DFT results

Crystal & Symmetry & System & Functional & Remark & Result \\
\hline
WTa$_{3}$S$_{6}$Se$_{2}$ & Imm2 & Te$_{\mathrm{Se}}$ defect, 1 out of 4 & HSE06+D3(BJ) & - & electronic density of states near the Fermi level (within about 0.4 eV) 0.349 states/eV per atom \\
Al$_{3}$AgTi & R3m & - & PBEsol & - & electronic density of states near the Fermi level (within about 0.4 eV) 0.573 states/eV per atom \\
Ag2PdSn & P-6m2 & In substituting for Pd, 1 in 9 & r²SCAN+SOC & doubtful & electronic density of states near the Fermi level (within about 0.4 eV) 0.431 states/eV per atom \\
CuAg$_{4}$ & C2/m & - & LDA & - & electronic density of states near the Fermi level (within about 0.4 eV) 0.273 states/eV per atom \\
Au$_{2}$YMg & P4/mmm & - & PBEsol & - & electronic density of states near the Fermi level (within about 0.4 eV) 0.516 states/eV per atom \\
FeCaB & P4/nmm & V$_{\mathrm{Ca}}^{0}$ defect, 24-atom supercell & PBEsol & - & electronic density of states near the Fermi level (within about 0.4 eV) 0.788 states/eV per atom; spin polarisation in the vicinity of the Fermi level -23.31 %; total magnetization of the cell 5.204 Bohr magnetons; max. atomic spin moment m$_{s}$ 0.773 Bohr magnetons \\
Ir$_{7}$Mn$_{4}$Ge$_{6}$ & Im-3m & Re$_{\mathrm{Mn}}$ defect, 1 out of 8 & HISS & not the ground state & electronic density of states near the Fermi level (within about 0.4 eV) 0.180 states/eV per atom; spin polarisation in the vicinity of the Fermi level 50.93 %; total magnetization of the cell 37.98 Bohr magnetons; max. atomic spin moment m$_{s}$ 4.571 Bohr magnetons \\
Zr5TaSi4 & P4/m & neutral Si vacancy, 30-atom cell & PBEsol & - & electronic density of states near the Fermi level (within about 0.4 eV) 0.695 states/eV per atom \\
W$_{3}$TaS$_{5}$Se$_{3}$ & P1 & Se$_{\mathrm{S}}^{0}$ defect (site 2 of 5), 24-atom supercell & HSE06+D3(BJ) & doubtful: the average over energy may be far from the value at the Fermi level itself, and can even change the other way & electronic density of states near the Fermi level (within about 0.4 eV) 0.127 states/eV per atom \\
MoTa$_{5}$ & P-3m1 & Mn$_{\mathrm{Mo}}$ defect, 1 out of 6 & HISS & - & electronic density of states near the Fermi level (within about 0.4 eV) 0.807 states/eV per atom \\
NbMoO4 & I-4m2 & neutral Mo-on-Nb antisite, 30-atom cell & HSEsol & doubtful: the run may have ended in a false, metastable or unconverged electronic or spin state & electronic density of states near the Fermi level (within about 0.4 eV) 0.233 states/eV per atom \\
NiPt$_{14}$V & P4/mmm & v$_{\mathrm{Pt}}^{0}$ defect (site 5 of 5), 32-atom supercell & r²SCAN & doubtful & electronic density of states near the Fermi level (within about 0.4 eV) 1.089 states/eV per atom; total magnetization of the cell 5.348 Bohr magnetons \\
SnZnPb$_{2}$Te$_{4}$ & P4/mmm & - & PBEsol & doubtful & electronic density of states near the Fermi level (within about 0.4 eV) 0.257 states/eV per atom \\
Rh$_{2}$Co$_{2}$TiMg$_{3}$ & P-4m2 & - & r²SCAN & - & electronic density of states near the Fermi level (within about 0.4 eV) 0.611 states/eV per atom; enthalpy of mixing ΔH$_{mix}$ from the P4/mmm end members Mg$_{3}$TiRh$_{4}$ and Mg$_{3}$TiCo$_{4}$ 8.685 meV per atom \\
MoSi2-type Ti2Pd & I4/mmm & V substituting for Ti, 5.56% V & r²SCAN-L & doubtful: the average over energy may be far from the value at the Fermi level itself, and can even change the other way & electronic density of states near the Fermi level (within about 0.4 eV) 0.815 states/eV per atom \\
Ga$_{2}$B$_{5}$N$_{6}$As & Cm & - & PBEsol & - & electronic density of states near the Fermi level (within about 0.4 eV) 0.026 states/eV per atom \\
W$_{4}$TaTi & Cmmm & vanadium atom occupying a Ti lattice site, 1 out of 6 & HSE03 & - & electronic density of states near the Fermi level (within about 0.4 eV) 0.609 states/eV per atom \\
AlV$_{3}$Zr$_{2}$ & R-3m & Zn$_{\mathrm{Al}}$ defect, 1 out of 4 & r²SCAN & - & electronic density of states near the Fermi level (within about 0.4 eV) 1.435 states/eV per atom \\
Al$_{2}$NiRu$_{2}$Ti & P4mm & Hf$_{\mathrm{Ti}}$ defect, 1 out of 4 & PBEsol & - & electronic density of states near the Fermi level (within about 0.4 eV) 0.427 states/eV per atom \\
CuCaBN & P4/nmm & Pb$_{\mathrm{Ca}}$ defect, 1 out of 8 & HSE06 & - & electronic density of states near the Fermi level (within about 0.4 eV) 0.216 states/eV per atom \\
Cu$_{2}$Ti$_{3}$O & P4$_{1}$32 & - & r²SCAN & - & electronic density of states near the Fermi level (within about 0.4 eV) 0.908 states/eV per atom \\
In$_{3}$PtIr$_{2}$Mg$_{3}$ & P-62m & Pt$_{\mathrm{Ir}}^{0}$ defect, 27-atom supercell & HISS & - & electronic density of states near the Fermi level (within about 0.4 eV) 0.316 states/eV per atom \\
Zr$_{2}$Al$_{4}$C$_{5}$ & C2/m & Mo$_{\mathrm{Zr}}$ defect, 1 out of 6 & revTPSS & - & electronic density of states near the Fermi level (within about 0.4 eV) 0.197 states/eV per atom \\
PtV$_{3}$Hf$_{2}$ & R-3m & v$_{\mathrm{Pt}}^{0}$ defect, 24-atom supercell & rev-vdW-DF2 & - & electronic density of states near the Fermi level (within about 0.4 eV) 1.095 states/eV per atom \\